First-principles data

[r2SCAN+rVV10] zirconium tantalum selenide ZrTaSe4 (P2/m): volume per atom = 23.6 Å3/atom